formula, symmetry, case, functional, remark, result
Pt6ZrSi4, P-6m2, same cell size and shape as ZrNi6Si4, MACE-MPA-0 (machine-learned potential), without LO-TO splitting, highest-frequency Γ mode without LO–TO splitting 591 1/cm
CsKPt3Se4, Fmm2, -, BEEF-vdW, doubtful, conduction-band effective mass 0.78 m_e